{"compound": "ScOBr", "space_group": "Pmmn", "method": "r2SCAN meta-GGA", "holes' distance to the next band at their edge [eV]": 0.05, "holes' least distance to the next band, among the states near their edge [eV]": 0.00}
{"compound": "rutile SnO2", "space_group": "P4_2/mnm, no. 136", "method": "r²SCAN+rVV10", "holes' distance to the next band at their edge [eV]": 0.77, "electrons' least distance to the next band, among the states near their edge [eV]": 4.88, "holes' least distance to the next band, among the states near their edge [eV]": 0.64, "distance from the electrons' edge to the other spin's [eV]": 0.00, "distance from the holes' edge to the other spin's [eV]": 0.00}
{"compound": "Zn7Se5Br4", "space_group": "I-4m2, no. 119", "method": "r²SCAN+rVV10", "holes' distance to the next band at their edge [eV]": 0.00, "electrons' least distance to the next band, among the states near their edge [eV]": 0.51, "holes' least distance to the next band, among the states near their edge [eV]": 0.00, "mean electron mass within the layers [mₑ]": 0.18}
{"compound": "Sr2Cu2CoO2Se2", "space_group": "I4/mmm, no. 139", "method": "r2SCAN meta-GGA", "holes' distance to the next band at their edge [eV]": 0.01, "electrons' least distance to the next band, among the states near their edge [eV]": 0.42, "holes' least distance to the next band, among the states near their edge [eV]": 0.00}